DFT results

Formula  Case  Functional  Remark  Optical effective mass of the holes [m_e]  Unscreened plasma energy [eV]
ZnSe (F-43m) with 6.25% of the Zn atoms replaced by Cu (1.4×10²¹ cm⁻³)  periodically doped with neutral impurities, r2SCAN cell parameters from before doping, excluding SOC  HSE06 on r2SCAN geometries  this method missed its lab check; the mass is rough, as the band is strongly mixed  0.771  1.57